Calculated properties

Calculations on Y4RhSe2S (P2/m, #10) with r2SCAN meta-GGA yield a Fermi-level density of states of 0.62 per eV per atom.